Calculated properties

r²SCAN predicts that hcp elemental ruthenium (space group P6$_{3}$/mmc) has a total magnetic moment per atom of 0.00 μB/atom.

r²SCAN predicts that PbNi (space group P6$_{3}$/mmc) has a total magnetic moment per atom of 0.00 μB/atom.

r²SCAN predicts that Ba(N$_{3}$)$_{2}$ (barium diazide) (space group I422) has a total magnetic moment per atom of 0.00 μB/atom.

r²SCAN gives Zn$_{2}$Pt$_{3}$OsSc$_{2}$ (space group R3m) a total magnetic moment per atom of 0.00 μB/atom.

r²SCAN predicts that HgCuPS$_{4}$ (space group I$\bar{4}$) has a total magnetic moment per atom of 0.00 μB/atom.

r2SCANh gives melilite-type MgCa$_{2}$Ge$_{2}$O$_{7}$ a total magnetic moment per atom of 0.00 μB/atom.

r²SCAN predicts that LiYCdAs2 (space group P3m1) has a total magnetic moment per atom of 0.00 μB/atom.

r²SCAN predicts that Co$_{4}$Na$_{3}$O$_{8}$ (space group R$\bar{3}$m) has a total magnetic moment per atom of 0.00 μB/atom.